Calculated properties

DFT-PBE run on Li2ZnOSe (P4/mmm), +1.2% uniaxial strain along [100] finished: total energy per atom referenced to zero strain = 0.501 meV/atom, uniaxial normal stress (compression negative) = 1.149 GPa
SevenNet-l3i5 (machine-learned potential) run on tetragonal ordered In₀.₂Ga₀.₈As (I4̄m2, no. 119), (110) plane strained biaxially by -3%, remaining dimensions unchanged finished: total energy per atom referenced to zero strain = 18.78 meV/atom, average of the two in-plane principal stresses (tension taken as positive) = -4.239 GPa
SevenNet-l3i5+D3(BJ) (machine-learned potential) run on beta-CuCl, under uniaxial strain of -3% in the [112̄0] direction finished: total energy per atom referenced to zero strain = 1.115 meV/atom, uniaxial normal stress (compression negative) = -0.620 GPa
DFT-PBEsol run on orthorhombic Ca₃MgF₈ (Cmmm, no. 65), (010) plane strained biaxially by -3%, remaining dimensions unchanged finished: total energy per atom referenced to zero strain = 17.59 meV/atom, average of the two in-plane principal stresses (tension taken as positive) = -7.975 GPa